We ran PBEsol on HSE06 geometries on vanadium on the Si site complexed with the H interstitial in 4H-CSi in No. 186 (polytype: 4H, site: Si (k), charge: +1, electron spin: 1/2, defect point group: ~C1) and found that its N↑ − N↓ summed over all C atoms is 0.09 electrons, its N↑ − N↓ summed over all H atoms is 0.03 electrons, its N↑ − N↓ summed over all Si atoms is 0.08 electrons and its N↑ − N↓ summed over all V atoms is 0.80 electrons.